DFT results

Task: estimate the DFT (LDA) result for La substituting for Y in hexagonal Al3IrY2 (P6_3/mmc, #194) (1 in every 12 substituted).
Answer: electronic DOS in a window of about ±0.4 eV centered on the Fermi energy 0.627 states/eV per atom

Q: What does DFT (LDA) give for a neutral Ni vacancy (site 2 of 3) in Mg2LaNi9 (R-3m) (36-atom cell)?
A: The electronic DOS in a window of about ±0.4 eV centered on the Fermi energy is 1.136 states/eV per atom, the spin polarisation near the Fermi level is -14.72 %, the total magnetic moment per cell is 3.828 μB and the maximum local spin moment is 0.187 μB.

Q: What does DFT (LDA) give for triclinic Mn2RhVSe8 (P-1, #2)?
A: The electronic DOS in a window of about ±0.4 eV centered on the Fermi energy is 0.595 states/eV per atom, the spin polarisation near the Fermi level is 24.41 % and the maximum local spin moment is 2.968 μB.

Task: estimate the r2SCAN+rVV10 result for Ag substituting for Au in La2Au (Pnma) (1 in 8).
Answer: electronic DOS in a window of about ±0.4 eV centered on the Fermi energy 0.893 states/eV per atom

Task: estimate the HSE12 result for trigonal ZrHf4S9Te (P3m1, #156).
Answer: electronic DOS in a window of about ±0.4 eV centered on the Fermi energy 0.137 states/eV per atom

Q: What does OFR2 give for triclinic Nb2TaSi4Ge2 (P1, #1)?
A: The electronic DOS in a window of about ±0.4 eV centered on the Fermi energy is 0.310 states/eV per atom and the ΔE_mix vs. C222 TaNb2Ge6 and C222 TaNb2Si6 is 18.22 meV per atom.

Q: What does BEEF-vdW give for As substituting for Ge (next to 3 Hf and 6 Ru) in monoclinic RuHfGe (Cc, #9) (1 in every 12 substituted)?
A: The electronic DOS in a window of about ±0.4 eV centered on the Fermi energy is 0.374 states/eV per atom.

Task: estimate the SOGGA result for Sc2IrNi2Pt (C2/m).
Answer: electronic DOS in a window of about ±0.4 eV centered on the Fermi energy 0.876 states/eV per atom

Q: What does DFT (r2SCAN) give for a neutral Al-on-Ta antisite (site 2 of 2) in Ta2MoAlN2 (P21/m) (24-atom cell)?
A: The electronic DOS in a window of about ±0.4 eV centered on the Fermi energy is 0.236 states/eV per atom.

Q: What does r2SCAN+D3(BJ) give for Ca4Au5Si3 (Cm)?
A: The electronic DOS in a window of about ±0.4 eV centered on the Fermi energy is 0.307 states/eV per atom.

Q: What does DFT (r2SCAN) give for a neutral Pd-on-Ir antisite (4-fold site) in Y2Ir3PdGa4 (P-4m2) (30-atom cell)?
A: The electronic DOS in a window of about ±0.4 eV centered on the Fermi energy is 0.546 states/eV per atom.

Q: What does HISS give for P substituting for S (next to 3 W) in monoclinic MoWS2Te2 (P2_1/m, #11) (1 in every 8 substituted)?
A: The electronic DOS in a window of about ±0.4 eV centered on the Fermi energy is 0.238 states/eV per atom.

Q: What does MS-B86bl give for cubic potassium hexabromoiridate (K2IrBr6) (Fm-3m, #225)?
A: The electronic DOS in a window of about ±0.4 eV centered on the Fermi energy is 0.743 states/eV per atom.

Task: estimate the OFR2 result for Au3Sn2Sb2 (P-1).
Answer: electronic DOS in a window of about ±0.4 eV centered on the Fermi energy 0.410 states/eV per atom

Task: estimate the GAM result for Be substituting for Al (next to 5 As and 1 P) in GaAl6P3As4 (C2/m) (1 in 18).
Answer: electronic DOS in a window of about ±0.4 eV centered on the Fermi energy 0.382 states/eV per atom

Q: What does DFT-PBEsol give for orthorhombic Ag3Yb5 (Fmmm, #69) (remark: doubtful)?
A: The electronic DOS in a window of about ±0.4 eV centered on the Fermi energy is 6.794 states/eV per atom.

Task: estimate the DFT-PBEsol result for tetragonal In2Hf (P4/mmm, #123).
Answer: electronic DOS in a window of about ±0.4 eV centered on the Fermi energy 0.681 states/eV per atom

Q: What does HISS give for tetragonal Ni2PdPtSi2 (P4mm, #99)?
A: The electronic DOS in a window of about ±0.4 eV centered on the Fermi energy is 0.103 states/eV per atom.

Q: What does HSE12s+SOC give for Cu substituting for Ta in 1T-TaS2 (P-3m1) (1 in 9)?
A: The electronic DOS in a window of about ±0.4 eV centered on the Fermi energy is 0.316 states/eV per atom.

Q: What does hybrid DFT (HSE06) give for Pt substituting for Ir (site 1 of 4) in tetragonal Ir9HfSc2 (P4/mmm, #123) (1 in every 18 substituted)?
A: The electronic DOS in a window of about ±0.4 eV centered on the Fermi energy is 0.644 states/eV per atom.

Q: What does hybrid DFT (HSE06) give for N substituting for C (site 5 of 7) in rhombohedral Nb3TaTi3C7 (R3m, #160) (dopant: N, 4.76%)?
A: The electronic DOS in a window of about ±0.4 eV centered on the Fermi energy is 0.237 states/eV per atom.

Task: estimate the vdW-DF-cx result for monoclinic Pt2Rh3Ru2 (C2/m, #12).
Answer: electronic DOS in a window of about ±0.4 eV centered on the Fermi energy 1.236 states/eV per atom

Q: What does hybrid DFT (HSE06) give for monoclinic GaAl2WHf2 (C2/m, #12)?
A: The electronic DOS in a window of about ±0.4 eV centered on the Fermi energy is 0.433 states/eV per atom, the Hill shear modulus is 101.7 GPa, the Hill-averaged Young's modulus is 250.5 GPa, the highest Gamma-point phonon wavenumber of the calculated cell is 458.6 cm⁻¹, the ΔE_mix vs. R-3m Hf2WAl3 and R-3m Hf2WGa3 is -8.698 meV per atom and the ν (Hill average) is 0.231.

Task: estimate the hybrid DFT (HSE06) result for hexagonal GaNb3C2 (P6_3/mmc, #194).
Answer: electronic DOS in a window of about ±0.4 eV centered on the Fermi energy 0.206 states/eV per atom

Task: estimate the DFT-PBEsol result for monoclinic SnSi4C2Ge3 (Cm, #8).
Answer: electronic DOS in a window of about ±0.4 eV centered on the Fermi energy 0.172 states/eV per atom

Task: estimate the TM result for Ag substituting for Cu (next to 4 Cu, 4 Mg and 4 Pd) in orthorhombic Cu3Pd3Mg2 (Pmmm, #47) (1 in every 12 substituted).
Answer: electronic DOS in a window of about ±0.4 eV centered on the Fermi energy 0.254 states/eV per atom

Q: What does DFT-PBEsol give for W substituting for Ta (6-fold site) in ZrTa2 (P63/mmc) (1 in 24)?
A: The electronic DOS in a window of about ±0.4 eV centered on the Fermi energy is 1.292 states/eV per atom.

Q: What does DFT (LDA) give for a neutral Pu-on-Rh antisite in PuRh3 (Pm-3m) (32-atom cell)?
A: The electronic DOS in a window of about ±0.4 eV centered on the Fermi energy is 2.154 states/eV per atom, the spin polarisation near the Fermi level is 68.09 %, the total magnetic moment per cell is 31.08 μB and the maximum local spin moment is 4.054 μB.

Task: estimate the HISS result for monoclinic Zr3Sc2C4 (C2/m, #12).
Answer: electronic DOS in a window of about ±0.4 eV centered on the Fermi energy 0.260 states/eV per atom

Q: What does DFT (r2SCAN) give for the neutral Sn self-interstitial in rhombohedral SnScO2 (R-3m, #166) (simulation box of 28 atoms)?
A: The electronic DOS in a window of about ±0.4 eV centered on the Fermi energy is 0.114 states/eV per atom.

Task: estimate the vdW-DF result for Sn substituting for Si (5-fold site) in orthorhombic ZnAu4Sr2Si3 (C222, #21) (1 in every 9 substituted).
Answer: electronic DOS in a window of about ±0.4 eV centered on the Fermi energy 0.384 states/eV per atom

Q: What does DFT (r2SCAN) give for Ca substituting for Ba (next to 6 Au and 12 Pt) in orthorhombic Au5Pt5Ba2 (Pmmm, #47) (1 in every 4 substituted)?
A: The electronic DOS in a window of about ±0.4 eV centered on the Fermi energy is 0.439 states/eV per atom.